First-principles data

reaction Cu(cyclo[CCHCHCHCH])* → Cu* + cyclo[CCHCHCHCH]* on Al/Cu-terminated η2-CuAl(001) (axes b < c < a); rev-vdW-DF2; r(Cu···C) of the scissile bond in the transition structure: 2.69 Å; magnitude of the TS imaginary frequency with the slab atoms held fixed: 30 cm⁻¹; q_Bader(ads) at the TS: -1.74 e; ZPE correction to E_a,fwd: -0.05 eV